Ga2AlN2As (space group Imm2), (100) surface, 5.1 Å thick film by DFT (PBEsol) => DOS near EF (about ±0.2 eV) 0.157 states/eV per atom
K2AlF6 (space group P-3m1), (10-10) surface, 9.7 Å film by HISS (remark: doubtful: a missing or small moment may come from starting with too little spin, or none) => DOS near EF (about ±0.2 eV) 0.627 states/eV per atom
IrPdCuGa (space group F-43m), (110) surface, 8.4 Å film by r2SCAN+SOC => DOS near EF (about ±0.2 eV) 0.551 states/eV per atom
Ca4ZnAl (space group P4/mmm), (110) surface, 5.2 Å thick film by DFT (PBEsol) (remark: doubtful) => DOS near EF (about ±0.2 eV) 0.921 states/eV per atom
Ni8P (space group I4/mmm), (110) surface, 10.3 Å thick film by DFT (PBEsol) => DOS near EF (about ±0.2 eV) 1.382 states/eV per atom, DOS spin polarization near EF -45.51 %, highest spin moment of any atom 0.390 Bohr magnetons
PdNiAuIn2 (space group P3m1) by BEEF-vdW => DOS near EF (about ±0.2 eV) 0.424 states/eV per atom
La3FeAl3Si2 (space group P-62m), (10-10) surface, 6.1 Å film by HISS => DOS near EF (about ±0.2 eV) 0.247 states/eV per atom, DOS spin polarization near EF -0.76 %, highest spin moment of any atom 2.841 Bohr magnetons
YSc4 (space group I4/mmm) by DFT (r2SCAN) => DOS near EF (about ±0.2 eV) 1.918 states/eV per atom